Calculated properties

- Zn2FeAl3O8 (space group R-3m, no. 166), calculated at 600 K: r2SCAN+U frequency below which heat is carried in 100 nm grains (50%) 118 cm-1, frequency below which heat is carried in 100 nm grains (90%) 320 cm-1
- ZrTe5 (space group Cmcm, no. 63), calculated at 300 K: r2SCAN+rVV10 median speed (heat carriers along the best direction) 1.4 km/s, median lifetime (heat carriers along the best direction) 8.9 ps